First-principles data

Within PET-OMAD-S (machine-learned potential), orthorhombic BeHgZnTe₃ in Imm2, No. 44 is found to have a formation energy of -0.26 eV atom⁻¹.

TeAsCl in P63mc was studied in r2SCAN+rVV10, where its conduction-band effective mass equals 0.21 m0.

Within DFT-PBEsol, SnGe3Se8 in P-4 is found to have a lowest zone-center optical phonon frequency (negative if imaginary) of 32.15 cm-1, an average electronic part of the relative permittivity of 8.172, a κ_l,avg (300 K) of 0.839 W m⁻¹ K⁻¹, a lattice contribution to the thermal conductivity normal to the c axis at 300 K of 0.804 W m⁻¹ K⁻¹, a c-axis κ_lat at 300 K of 0.909 W m⁻¹ K⁻¹ and a directionally averaged lattice thermal conductivity at 300 K without isotope scattering of 0.848 W m⁻¹ K⁻¹.

Within DFT-PBEsol, cubic NbCu₃ in Pm3̄m, No. 221 is found to have a formation energy of 0.36 eV atom⁻¹.

Within DFT-PBEsol, orthorhombic ordered Ba₀.₅Sr₀.₅CaSn in Pmn2₁, No. 31 is found to have a polycrystalline shear modulus in the Voigt-Reuss-Hill approximation of 19.68 GPa, an aggregate Young's modulus Y (VRH) of 48.72 GPa, a largest normal-mode wavenumber at the simulation cell's Brillouin-zone center of 178.9 cm-1, an enthalpy of mixing ΔH_mix from the Pnma end members BaCaSn and SrCaSn of 2.631 meV/atom, a Poisson's ratio (Hill) of 0.238 and a longitudinal wave velocity of the polycrystalline aggregate of 3.663 km s⁻¹.

tetragonal B₂AsN in P4̄m2, No. 115 (+0.5% biaxial strain in the (001) plane) was studied in HISS, where its V/N equals 9.4 Å3/atom.

orthorhombic ZrMoTe₄ in Pmmn, No. 59 was studied in rVV10, where its K_0 equals 37 GPa.

Within PET-MAD-S 1.6 (machine-learned potential), tetragonal ordered CdGe₀.₅Si₀.₅As₂ in I4̄, No. 82 is found to have an elastic tensor component C44 of 41.67 GPa, a Poisson's ratio (Hill) of 0.284, a longitudinal wave velocity of the polycrystalline aggregate of 4.443 km s⁻¹, a polycrystalline shear wave velocity of 2.439 km s⁻¹ and an elastic-constant Debye temperature T_D of 278.3 K.

Within DFT-r2SCAN, trigonal TiSi₄TaC₆ in P3m1, No. 156 (+1.2% biaxial strain in the (10-10) plane) (remark: doubtful: the average over energy may be far from the value at the Fermi level itself, and can even change the other way) is found to have a density of states N(E) averaged over approximately E_F ± 0.4 eV of 0.171 states/eV per atom.

Within DFT-HSE06, orthorhombic NiGe in Pnma, No. 62 (-0.8% biaxial strain in the (010) plane) is found to have a calculated energy band gap of 0.00 eV.

orthorhombic W₂RuNi in Pmm2, No. 25 (+2% uniaxial strain along [001], other dimensions held) was studied in DFT-PBEsol, where its lowest zone-center optical phonon frequency (negative if imaginary) equals 77.81 cm-1.

Within DFT-PBEsol, SnSi3 in P-4m2 (at 2 GPa) (remark: without LO-TO splitting) is found to have a highest phonon wavenumber at q = 0 (without LO–TO splitting) of 469 cm-1.